* Ag self-diffusion along the Σ5 (210)[001] symmetric tilt grain boundary in fcc Ag: PBEsol (remark: the same calculation in r2SCAN missed its lab check) activation enthalpy of diffusion in the [001] direction, including any defect formation enthalpy 0.64 eV
* Ge diffusion along the Σ5 (310)[001] symmetric tilt grain boundary in fcc Cu: PBEsol (remark: the same calculation in r2SCAN missed its lab check) activation enthalpy of diffusion in the [001] direction, including any defect formation enthalpy 0.81 eV, activation enthalpy of diffusion in the [1-30] direction, including any defect formation enthalpy 1.22 eV, activation energy difference relative to bulk diffusion, along the easiest direction -1.07 eV, activation enthalpy of s·δ·D_gb relative to volume diffusion, lowest-energy direction -1.45 eV
* intergranular oxygen diffusion along the Σ3(111)[1-10] symmetrical tilt boundary in fcc aluminum: r2SCAN (remark: this method missed its lab check) activation enthalpy of diffusion in the [1-10] direction, including any defect formation enthalpy 0.97 eV, activation enthalpy of diffusion in the [11-2] direction, including any defect formation enthalpy 0.97 eV, activation energy difference relative to bulk diffusion, along the easiest direction -0.26 eV, activation enthalpy of s·δ·D_gb relative to volume diffusion, lowest-energy direction -0.27 eV
* bulk diffusion of Cl in Mo: PBEsol (remark: the same calculation in r2SCAN missed its lab check) activation energy of diffusion, E_a, with any defect formation energy included 3.16 eV
* Cu diffusion along the symmetric tilt grain boundary of hcp Ru with boundary plane (11-23) and tilt axis [1-100]: r2SCAN (remark: this method missed its lab check) activation enthalpy of diffusion in the [1-100] direction, including any defect formation enthalpy 1.85 eV, activation enthalpy of diffusion in the [11-2-2] direction, including any defect formation enthalpy 2.60 eV, activation energy difference relative to bulk diffusion, along the easiest direction -2.89 eV, activation enthalpy of s·δ·D_gb relative to volume diffusion, lowest-energy direction -3.58 eV
* Rh self-diffusion along the Σ5 (001) twist grain boundary in fcc Rh: PBEsol (remark: the same calculation in r2SCAN missed its lab check) activation enthalpy of diffusion in the [310] direction, including any defect formation enthalpy 1.79 eV, activation enthalpy of diffusion in the [-130] direction, including any defect formation enthalpy 1.80 eV